BiRh3Mg3 (R-3m) | r2SCAN meta-GGA | mass density: 7.92 g/cm3 | E_hull (compound itself excluded from the hull): 41 meV atom⁻¹ | cohesive energy: 3.81 eV atom⁻¹ | N(EF): 0.49 per eV per atom
Ti2WB2 (P4/mbm), no spin | r2SCAN meta-GGA | mass density: 8.71 g/cm3 | cohesive energy: 6.63 eV atom⁻¹ | N(EF): 0.43 per eV per atom
ZrGaGe (I41/amd) | r2SCAN meta-GGA | mass density: 7.11 g/cm3 | E_hull (compound itself excluded from the hull): 39 meV atom⁻¹ | cohesive energy: 4.74 eV atom⁻¹ | N(EF): 0.47 per eV per atom
Cd3Al2Se6 (R3) | r²SCAN+rVV10 | mass density: 4.81 g/cm3 | E_hull (compound itself excluded from the hull): 45 meV atom⁻¹ | cohesive energy: 3.34 eV atom⁻¹
Pd3PrCa2 (Cmmm) | r²SCAN+rVV10 | mass density: 6.78 g/cm3 | E_hull (compound itself excluded from the hull): 11 meV atom⁻¹ | N(EF): 0.40 per eV per atom
K2PbTe2 (Cmc21) | r²SCAN+rVV10 | mass density: 4.72 g/cm3 | E_hull (compound itself excluded from the hull): 12 meV atom⁻¹ | cohesive energy: 2.91 eV atom⁻¹
full-Heusler GaVRu2 | r2SCAN meta-GGA | mass density: 10.06 g/cm3 | E_hull (compound itself excluded from the hull): -145 meV atom⁻¹ | cohesive energy: 5.58 eV atom⁻¹ | N(EF): 0.13 per eV per atom
Ta8Lu7HoO32 (C2) | r²SCANh | mass density: 9.77 g/cm3
Ag3CsSe2 (C2/m) | r²SCAN+rVV10 | mass density: 6.63 g/cm3 | E_hull (compound itself excluded from the hull): -19 meV atom⁻¹ | cohesive energy: 3.14 eV atom⁻¹
Ta2AgTe4 (C2/m) | r²SCAN+rVV10 | mass density: 9.27 g/cm3 | E_hull (compound itself excluded from the hull): 44 meV atom⁻¹ | cohesive energy: 4.59 eV atom⁻¹ | N(EF): 0.42 per eV per atom
pucherite (VBiO4) | r²SCAN+rVV10 | mass density: 6.85 g/cm3 | E_hull (compound itself excluded from the hull): 14 meV atom⁻¹ | cohesive energy: 5.31 eV atom⁻¹; vs experiment: density = 6.63 g/cm³ (pucherite, calculated from unit cell, X-ray)
Cr5Mo4 (I4/mmm), spin-restricted | r2SCAN meta-GGA | mass density: 8.89 g/cm3 | cohesive energy: 4.20 eV atom⁻¹ | N(EF): 0.58 per eV per atom
Pb4Zr3TeO13 (R3m) | r²SCAN+rVV10 | mass density: 7.78 g/cm3 | E_hull (compound itself excluded from the hull): 4 meV atom⁻¹ | cohesive energy: 5.71 eV atom⁻¹
Al2CaO4-II | SCAN | mass density: 3.03 g/cm3; vs experiment: density = 2.98 g/cm³
phi-In2Ag (I4/mcm) | r2SCAN meta-GGA | mass density: 8.33 g/cm3 | E_hull (compound itself excluded from the hull): 19 meV atom⁻¹ | cohesive energy: 2.60 eV atom⁻¹ | N(EF): 0.38 per eV per atom
In16ON16 (P1), spin-restricted | r2SCAN meta-GGA | mass density: 6.76 g/cm3 | cohesive energy: 3.64 eV atom⁻¹ | N(EF): 0.003 per eV per atom
Sn2CdAs2 (R-3m) | r²SCANh | mass density: 6.76 g/cm3 | E_hull (compound itself excluded from the hull): 106 meV atom⁻¹
B2 ScZn (Pm-3m) | r²SCAN+rVV10 | mass density: 5.01 g/cm3 | cohesive energy: 3.35 eV atom⁻¹ | N(EF): 0.74 per eV per atom
K3YSi2O7 (P63/mcm) | r2SCAN meta-GGA | mass density: 3.09 g/cm3 | E_hull (compound itself excluded from the hull): -63 meV atom⁻¹ | cohesive energy: 5.71 eV atom⁻¹
HgCdTe2 (P-4m2) | DFT (PBEsol) | mass density: 6.87 g/cm3 | E_hull (compound itself excluded from the hull): 4 meV atom⁻¹ | N(EF): 0.00 per eV per atom
HgV2O6 (Pbcn) | r²SCAN+rVV10 | mass density: 6.55 g/cm3 | E_hull (compound itself excluded from the hull): 24 meV atom⁻¹ | cohesive energy: 5.16 eV atom⁻¹
In7Ga8Al16CrO48 (C2) | r2SCAN meta-GGA | mass density: 4.73 g/cm3 | E_hull (compound itself excluded from the hull): 116 meV atom⁻¹ | cohesive energy: 5.50 eV atom⁻¹
CaMnRuGe2 (I-4m2) | r2SCAN meta-GGA | mass density: 6.33 g/cm3 | E_hull (compound itself excluded from the hull): 6 meV atom⁻¹ | cohesive energy: 4.41 eV atom⁻¹ | N(EF): 0.41 per eV per atom
Mg2SmSi2 (P4/mmm) | r2SCAN meta-GGA | mass density: 4.11 g/cm3 | E_hull (compound itself excluded from the hull): 17 meV atom⁻¹ | N(EF): 0.30 per eV per atom
HgAg4Ge2S7 (Cc) | r²SCAN+rVV10 | mass density: 5.36 g/cm3 | E_hull (compound itself excluded from the hull): 4 meV atom⁻¹ | cohesive energy: 3.36 eV atom⁻¹; vs experiment: density = 5.321 g/cm³ (monoclinic, X-ray density)
Cd3Au2Ca3 (P-62m) | r2SCAN meta-GGA | mass density: 7.02 g/cm3 | E_hull (compound itself excluded from the hull): 33 meV atom⁻¹ | cohesive energy: 2.61 eV atom⁻¹ | N(EF): 0.57 per eV per atom
Nd5InTe4 (I4/m) | r²SCAN+rVV10 | mass density: 6.96 g/cm3 | E_hull (compound itself excluded from the hull): -3 meV atom⁻¹ | N(EF): 0.39 per eV per atom
Bi5TiLa3 (P6_3/mcm) | r²SCAN+rVV10 | mass density: 9.43 g/cm3 | E_hull (compound itself excluded from the hull): -19 meV atom⁻¹ | cohesive energy: 4.34 eV atom⁻¹ | N(EF): 0.33 per eV per atom
Zr4AlN2 (P63/mmc) | revTPSS | mass density: 6.12 g/cm3 | N(EF): 0.63 per eV per atom
W2AgTmO8 (P2/c) | r2SCAN meta-GGA | mass density: 8.58 g/cm3 | E_hull (compound itself excluded from the hull): 23 meV atom⁻¹
CuGeAsTe (Pca2_1) | r2SCAN meta-GGA | mass density: 5.79 g/cm3 | E_hull (compound itself excluded from the hull): 26 meV atom⁻¹ | cohesive energy: 3.30 eV atom⁻¹ | N(EF): 0.02 per eV per atom
IrSn11Ba4O16 (P1) | r2SCAN meta-GGA | mass density: 6.14 g/cm3 | E_hull (compound itself excluded from the hull): 185 meV atom⁻¹ | cohesive energy: 4.75 eV atom⁻¹